Compound	Symmetry	Method	Result
SnNbO3F	Cc	r2SCAN+rVV10	crystal density 5.44 g/cm3; formation energy with respect to competing phases 20 meV atom⁻¹; atomization energy per atom 5.82 eV per atom
Zr3Tc2Zn	P-3m1	PBE	crystal density 8.21 g/cm3; formation energy with respect to competing phases -35 meV atom⁻¹; atomization energy per atom 5.96 eV per atom; D(EF) 0.48 per eV per atom
CsLaSe2	R-3m	r2SCAN+rVV10	crystal density 4.99 g/cm3; formation energy with respect to competing phases -126 meV atom⁻¹; atomization energy per atom 4.70 eV per atom
Rb2HfI6	P2_1/c	r2SCAN+rVV10	crystal density 4.90 g/cm3; formation energy with respect to competing phases -51 meV atom⁻¹; atomization energy per atom 3.29 eV per atom